Simulation summary

Formula  Space group  Case  Functional  Remark  Result
near-interface W_Ga plus F in an a-Al2O3/a-InGaZnO4 stack  -  in the amorphous InGaZnO4, 6.7 Å away from interface 1  HSE06  one site in one model; includes a wider rearrangement of the stack; not checked against measurements  E_b (positive if bound) vs. interstitial F 6.3 Å into amorphous InGaZnO4, E_F at the valence band maximum of amorphous InGaZnO4 -2.33 eV; E_b (positive if bound) vs. interstitial F 6.3 Å into amorphous InGaZnO4, E_F at mid-gap of amorphous InGaZnO4 0.29 eV; binding energy versus interstitial F 6.3 Å into amorphous InGaZnO4, positive if bound, n-type limit with E_F at the a-InGaZnO4 CBM 0.42 eV
HfZrO4  Pc  Co migration by the interstitial mechanism, an ordered alloy, path: the lowest for long-range travel along one line, charge +3  r2SCAN  a change of spin could lower the barrier; a rival form or path lies close; the supercell may bias an open shell's anisotropy; not checked against measurements  lowest principal component of the activation elastic dipole tensor, transition state minus the orientation average of the ground state (positive if the crystal expands) -9.6 eV; intermediate principal value of the saddle-point elastic dipole tensor relative to the orientation-averaged ground state (positive = expansive) 1.4 eV; largest eigenvalue of ΔP_ij = P_ij(saddle) − ⟨P_ij(ground state)⟩ averaged over orientations (positive for lattice expansion) 8.8 eV
bare TiN(100) surface  -  surface N atom (bonded to 5 Ti, and to C of the adsorbate; 0.3 Å above the adsorbate-free surface's top heavy atom) beside intact adsorbed CF3COOH, at a coverage of 0.86/nm²  r²SCAN+rVV10  at best metastable, as a reacted form is lower  shortest N–Ti bond 2.21 angstrom; largest bond length d(N–Ti) 2.49 angstrom; length of the N-C bond to the adsorbed species 1.46 angstrom
a-SiO2 slab with 4.1 surface OH per nm²  -  tetrakis(dimethylamido)hafnium adsorbed on a full inhibitor layer of butyltrihydroxysilane (bound by Si(nBu)(OH)3 + H* → SiC4H11O2* + H2O; 2.8 per nm²), 1.45 nm² periodic slab, gas held at 10 Pa  transition-state theory on r²SCAN+rVV10  not checked against measurements; one patch of a glass that a learned potential made; the slab has a lower form; with estimated vibrations  log10 θ_eq of the intact molecule at 250 °C, neglecting reactions -5.9
H loss from CH3NH* to give CH3N* and H* on the Si-terminated (10-11) facet of hexagonal-phase MoSi2  -  -  RPBE//rev-vdW-DF2  -  reaction barrier measured from the adsorbed reactant 1.30 eV
copper  Fm-3m  oxygen displaced off-center from the copper lattice site  r2SCAN  -  relaxation volume in a 216-site supercell 1.1 Å^3; minimum interatomic distance between the defect atom and Cu 2.00 angstrom; distance of the O defect atom from the centre of its site 0.99 angstrom; QTAIM charge of the O defect atom -1.06 e
H_i near the a-HfO2/a-InGa3Zn2O8 interface  -  distance to interface 1 = 0.9 Å, in a-InGa3Zn2O8, CN(O) = 1 at q = +1, CN(O) = 1 at q = -1  HSE06  one site in one model; a metastable level; the glass itself may hold the carrier; includes a wider rearrangement of the stack; the H stays a proton, with its electrons on the stack's own atoms; this method missed its lab check; includes rebonding  charge transition level above the a-InGa3Zn2O8 VBM for -1 → 0, at the fixed geometry of the initial charge state 1.49 eV; E_rel (q: -1 → 0, after the vertical transition) 1.30 eV; offset ΔQ of the potential energy minima in the configuration coordinate diagram, 0/-1 7.1 amu^½ Å
fcc rhodium (100) surface with 7.8 fluorine atoms per square nanometer, deposited at random sites and annealed  -  2-sample average, 116 Å² lateral cell  r2SCAN  -  mean Rh-F nearest-neighbour distance for bonds between added atoms and the substrate 2.06 angstrom
H2O adsorbed on the β-Si3N4(0001) surface bearing 6.0 F and 6.0 NH groups per nm²  -  associative (non-dissociative) adsorption at 0.67 nm⁻²  HSE06-D3//r²SCAN+rVV10  not checked against measurements  E_ad (negative values indicate attraction to the surface) -0.39 eV
1L CuInP2S6 (CuInP2S6 structure type)  -  at +1% biaxial strain, in a form with the mobile ion in the middle plane, moved towards the other metal, on the polar form's lattice  r2SCAN  not checked against measurements  energy relative to the polar phase 275.27 meV per 10-atom cell
Ti(OiPr)4 adsorbed on a free monolayer of MoS2  -  associative (non-dissociative) adsorption at 0.72 nm⁻²  ωB97M-V//r²SCAN+rVV10  not checked against measurements  E_ad (negative values indicate attraction to the surface) -1.21 eV
an isolated pair of neutral Ga and Ba atoms  -  lowest electronic state found  scalar-relativistic r²SCAN  -  energy difference ΔE between the second-lowest and lowest electronic configurations found at a separation of 0.3 Å 0.40 eV; energy difference ΔE between the second-lowest and lowest electronic configurations found at a separation of 0.4 Å 0.03 eV; energy difference ΔE between the second-lowest and lowest electronic configurations found at a separation of 0.45 Å 0.97 eV; energy difference ΔE between the second-lowest and lowest electronic configurations found at a separation of 0.5 Å 0.81 eV; energy difference ΔE between the second-lowest and lowest electronic configurations found at a separation of 0.6 Å 0.40 eV; energy difference ΔE between the second-lowest and lowest electronic configurations found at a separation of 0.7 Å 0.08 eV
dissociative ionization of gas-phase HfF2(NH3) by electron impact to give HfF(NH3)⁺ + F + 2e⁻  -  -  PBE0-D3(BJ)//ωB97X-D3(BJ)  not checked against measurements; the spin-orbit correction may lower a closed shell slightly too much  0 K thermochemical threshold energy 12.44 eV
bare W(110) versus amorphous SiO2 with 4.1 OH per nm²  -  initial uptake of methoxo(methyl)bis(methylcyclopentadienyl)hafnium after the inhibitor acetylacetone (enol) (100 Pa; a full layer wherever it stays), precursor at 10 Pa  transition-state theory on r²SCAN+rVV10 (no better than guessing on published processes)  this method missed its lab check on sticking probabilities; first steps on ideal surfaces, not a film's selectivity; one patch of a glass that a learned potential made; the reference surface relaxed to a lower form; the slab has a lower form; this approach missed its lab check on selectivity; uptake on W(110) may be too high  log10 of the W(110)/SiO2 uptake rate ratio at 150 °C -17.7; log10 of the W(110)/SiO2 uptake rate ratio at 250 °C -15.2; log10 of the W(110)/SiO2 uptake rate ratio at 350 °C -12.8
C  Fd-3m  O on C's site, charge -1, spin 1/2, about Cs symmetry, nucleus: C with 4 C at 1.53 to 1.55 Å, 2.32 Å from the atom with the most spin, mean of 2 alike  DD-PBE0 on HSE06 geometries  -  isotropic HFCC for ¹³C 37.3 MHz; dipolar ¹³C hyperfine coupling constant T (A∥ = a_iso + 2T) 3.39 MHz; Voronoi spin population of the atom 0.030 electrons
reaction of HF with SiH2(OH)(OSiH3) in water to give SiH2F(OH) and SiH3(OH)  -  solutes in molecular (undissociated) form, 1 M in pure water, implicit solvation only  PBE0-D3(BJ)/SMD//B3LYP-D4  checked against only a few measurements; the continuum hydrates HF too weakly  reaction free energy at 25 °C -26.6 kJ mol⁻¹